DFT results

amorphous InGaZnO4 of low density (5.24 g/cm³), Zn atom (bonded to 4 O; 2.96 Å from the defect) at interstitial H (charge -1; as H on metal; nearest metals Ga at 1.5 Å, Ga at 2.8 Å, Zn at 3.0 Å, Ga at 3.1 Å and Zn at 3.7 Å)
functional: HSE06 on r²SCAN geometries
remark: such values missed their lab check; a learned potential made the glass; usually not the lowest form at this charge
quadrupole coupling C_Q of ⁶⁷Zn: 32.8 MHz